Simulation summary

compound & case & functional & result \\
\hline
reactant complex (RC) for SiCl$_3$(CH$_2$CH$_2$CH$_3$) + Si(NH$_2$)(OSiH$_3$)$_3$ → Si(OSiH$_3$)$_3$(NHSiCl$_2$(CH$_2$CH$_2$CH$_3$)) + HCl (gas phase) & singlet; second reactant: a molecular model of an amino group on oxide; surface modeled: silicon oxynitride & ωB97X-D3(BJ) & hydrogen–chlorine distance for the bond that the reaction forms 2.79 Å; H-Cl Mayer bond order (bond formed by the reaction) 0.02 \\
TS for the gas-phase reaction of HCl with Si(OCH$_3$)(OSiH$_3$)$_3$ to give CH$_3$OH and SiCl(OSiH$_3$)$_3$ & singlet path; second reactant: a molecular model of a methoxy group; surface modeled: silica & ωB97X-D3(BJ) & distance between the H and Cl atoms of the bond being broken 2.09 Å; Mayer bond order of the breaking H–Cl bond 0.12; distance between the Si and O atoms of the bond being broken 1.87 Å; Mayer bond order of the breaking Si–O bond 0.70; H···O separation in the nascent bond 0.98 Å; MBO of the forming H–O bond 0.86 \\
addition reaction OsO$_4$ + HCl → OsO$_3$(OH)Cl in the gas phase & - & ωB97X-D3(BJ) & H···Cl distance for the cleaved bond in the product 2.21 Å; BO_Mayer(H–Cl) of the broken bond in the product 0.05; new Os–Cl bond length in the product 2.41 Å; Mayer bond index for the Os-Cl bond formed in the product 0.78; new H–O bond length in the product 0.97 Å; Mayer bond index for the H-O bond formed in the product 0.93 \\
gas-phase reaction CH3CH2OH + SiCl(OSiH3)3 → HCl + Si(OSiH3)3(OCH2CH3) & second reactant: a molecular model of a chloride; surface modeled: silica & ωB97X-D3(BJ) & length of the newly formed H–Cl bond in the first product 1.28 Å; MBO of the newly formed H–Cl bond in product 1 0.99; Si-O distance (new bond, second product) 1.63 Å; Si–O Mayer bond order in the second product (new bond) 1.22; Hirshfeld charge of the reaction-site Si atom in the second product 0.60 e \\
initial complex formed by RhCl(PF3)2 and SiH4 en route to Rh(SiH3)(PF3)2 and HCl via gas-phase silylation & multiplicity = 1 & ωB97X-D3(BJ) & hydrogen–chlorine distance for the bond that the reaction forms 2.81 Å; H-Cl Mayer bond order (bond formed by the reaction) 0.00 \\
the transition state of the gas-phase silylation RhCl(PF3)2 + SiH2Cl2 → Rh(SiHCl2)(PF3)2 + HCl & singlet path, step 1 of 2 & ωB97X-D3(BJ) & hydrogen–chlorine distance for the bond that the reaction forms 2.81 Å; H-Cl Mayer bond order (bond formed by the reaction) 0.00 \\
the reactant complex of the gas-phase protolysis AlCl3 + N2H4 → Al(NH2NH)Cl2 + HCl & singlet & ωB97X-D3(BJ) & hydrogen–chlorine distance for the bond that the reaction forms 2.81 Å; H-Cl Mayer bond order (bond formed by the reaction) 0.03 \\
prereaction complex for gas-phase formation of Nb(OOH)Cl4 and HCl from NbCl5 and H2O2 by protonolysis & multiplicity = 1 & ωB97X-D3(BJ) & hydrogen–chlorine distance for the bond that the reaction forms 2.28 Å; H-Cl Mayer bond order (bond formed by the reaction) 0.07 \\